Calculated properties

## free-standing ZrO2 slab (parent phase: polar orthorhombic Pca21, orientation: (100), cation layers: 6), polar axis c, bare 1×2 supercell (51 Å²), 1 Al_Zr and 1 F_O in the outermost cation layer
one-shot HSE06 on r²SCAN+rVV10 orbitals and geometries results
remark: not checked against measurements; the doped film is only metastable; the k-mesh can miss a band edge
ionization energy of the surface near the dopants: 9.14 eV
ionization energy (IE) on the side opposite the dopants: 8.35 eV
surface electron affinity on the side of the slab closer to the dopants: 3.92 eV
EA (far face): 3.13 eV
theoretical electronic band gap (counting any surface states): 5.23 eV

## isolated slab with 3 metal-atom layers built from bulk P21/c HfO2 in the (-111) orientation, 4 H2O adsorbed on each surface per 44 Å² cell
HSE06 on r²SCAN+rVV10 geometries results
remark: this method missed its lab check; some molecules are loosely bound and turn easily; sensitive to the arrangement of H; the k-mesh can miss a band edge
ionization energy (IE) from the bulk VBM to the mean vacuum level of the two faces: 6.20 eV

## freestanding (100)-oriented nonpolar Pbcn ZrO2 thin film with a thickness of 6 cation layers, lattice allowed to relax in the film plane, areas evaluated as cut, nothing adsorbed, axes of the 5.0 × 5.6 × 5.2 Å cell
one-shot HSE06 on r²SCAN+rVV10 orbitals and geometries results
remark: not checked against measurements; the Pbcn crystal isn't quite a minimum; the film left that phase as it relaxed, and what it became depends on the search; the k-mesh can miss a band edge
ionisation energy (mean of both faces): 8.29 eV
average electron affinity (EA) of the top and bottom surfaces: 3.16 eV

## free-standing Hf0.5Zr0.5O2 slab (parent phase: polar orthorhombic Pca21, orientation: (011), cation layers: 8), polar axis c, Hf and Zr in alternate planes, with 1 × (O added as a peroxide) on each face per 37 Å² cell, faces named by its polarization as cut
r²SCAN+rVV10 results
remark: not checked against measurements; the film left that phase as it relaxed, and what it became depends on the search; the k-mesh can miss a band edge
ionisation potential at the positive polar surface: 6.45 eV
ionization potential of the negatively polarized surface: 6.44 eV
electron affinity (positive polarization face): 2.29 eV
electron affinity E_vac − EC on the side with negative bound polarization charge: 2.28 eV
theoretical electronic band gap (counting any surface states): 4.16 eV

## free-standing ZrO2 slab (parent phase: polar orthorhombic Pca21, orientation: (111), cation layers: 6), Ps ∥ c, OH⁻-covered positive face and H⁺-covered negative face (1 each), 2 Y on Zr and 1 V_O per 46 Å² cell, dopants in the middle layers
r²SCAN+rVV10 results
remark: not checked against measurements; sensitive to the arrangement of H; the k-mesh can miss a band edge
ionisation potential at the positive polar surface: 6.54 eV
ionization potential of the negatively polarized surface: 5.50 eV
electron affinity (positive polarization face): 2.85 eV
electron affinity E_vac − EC on the side with negative bound polarization charge: 1.81 eV
theoretical electronic band gap (counting any surface states): 3.69 eV

## (0001) slab in vacuum with 7 cation layers cleaved from bulk wurtzite ZnO (space group P6_3mc), OH⁻/H⁺ adsorbed on the positive/negative polar surface, 2 of each per 2×2 supercell of area 36 Å²
one-shot HSE06 on r²SCAN+rVV10 orbitals and geometries results
remark: not checked against measurements; sensitive to the arrangement of H; the k-mesh can miss a band edge
ionisation potential at the positive polar surface: 5.31 eV
ionization potential of the negatively polarized surface: 5.73 eV
electron affinity (positive polarization face): 2.72 eV
electron affinity E_vac − EC on the side with negative bound polarization charge: 3.14 eV
theoretical electronic band gap (counting any surface states): 2.58 eV

## isolated slab of 6 cation layers cut parallel to the (100) plane of β-Ga2O3 (space group C2/m), indexed on a 12.2 × 3.0 × 5.8 Å cell, 2×1 supercell, clean, 1 Sc substituting for Ga per 35 Å² cell in the second cation layer
r²SCAN+rVV10 results
remark: not checked against measurements; the k-mesh can miss a band edge
ionization energy of the surface near the dopants: 7.18 eV
ionization energy (IE) on the side opposite the dopants: 7.35 eV
surface electron affinity on the side of the slab closer to the dopants: 4.26 eV
EA (far face): 4.43 eV
theoretical electronic band gap (counting any surface states): 2.92 eV

## free-standing (101) slab of tetragonal (P42/nmc) HfO2 with 6 cation layers, indexed on a 3.6 × 3.6 × 5.2 Å cell, with 2 H2O taken up on each face, doped with 2 Gd for Hf and 1 O vacancy per 45 Å² cell, dopants in the outermost cation layer at the face with the lower vacuum level before doping
r²SCAN+rVV10 results
remark: not checked against measurements; includes the doped film's leaving its phase; sensitive to the arrangement of H; the k-mesh can miss a band edge; 4f levels left out
surface ionization energy, face with the higher undoped-film vacuum level: 6.92 eV
E_vac − E_VBM at the face with the lower vacuum level before doping: 3.66 eV
χ at the face whose vacuum level was higher before doping: 4.20 eV
EA, face with the lower undoped vacuum level: 0.94 eV
theoretical electronic band gap (counting any surface states): 2.72 eV

## free-standing HfO2 slab (parent phase: polar orthorhombic Pca21, orientation: (010), cation layers: 6), polar axis c, 2×1 cell, bare, doped with 1 Al for Hf and 1 interstitial H per 53 Å² cell, dopants in the second cation layer at the face with the higher vacuum level before doping
one-shot HSE06 on r²SCAN+rVV10 orbitals and geometries results
remark: not checked against measurements; the k-mesh can miss a band edge
surface ionization energy, face with the higher undoped-film vacuum level: 8.54 eV
E_vac − E_VBM at the face with the lower vacuum level before doping: 8.86 eV
χ at the face whose vacuum level was higher before doping: 3.23 eV
EA, face with the lower undoped vacuum level: 3.55 eV
theoretical electronic band gap (counting any surface states): 5.31 eV

## free-standing GeO2 in the rutile structure (P42/mnm, (110) slab, thickness = 4 cation layers), 4 adsorbed HF per face in a 2×1 cell (36 Å²)
r²SCAN+rVV10 results
remark: the same calculation in HSE06 missed its lab check; some molecules are loosely bound and turn easily; sensitive to the arrangement of H; the k-mesh can miss a band edge
ionization energy (IE) from the bulk VBM to the mean vacuum level of the two faces: 8.48 eV

## free-standing 9-cation-layer film of hexagonal P-3m1 La2O3 with (11-20) faces, clean slab, indexed to a 3.9 × 3.9 × 6.1 Å bulk cell
r²SCAN+rVV10 results
remark: not checked against measurements; the k-mesh can miss a band edge
ionisation energy (mean of both faces): 4.08 eV
average electron affinity (EA) of the top and bottom surfaces: 0.91 eV
theoretical electronic band gap (counting any surface states): 3.17 eV

## (0001) slab in vacuum with 7 cation layers cleaved from bulk wurtzite GaN (space group P6_3mc), 2 × 2, OH⁻ and H⁺ adsorbed on the positive and negative faces respectively, 3 of each per cell, 1 Y for Ga per 35 Å² cell in the outermost cation layer on the positive side
r²SCAN+rVV10 results
remark: not checked against measurements; sensitive to the arrangement of H; the k-mesh can miss a band edge
ionisation potential at the positive polar surface: 5.15 eV
ionization potential of the negatively polarized surface: 4.20 eV
electron affinity (positive polarization face): 2.81 eV
electron affinity E_vac − EC on the side with negative bound polarization charge: 1.87 eV
theoretical electronic band gap (counting any surface states): 2.33 eV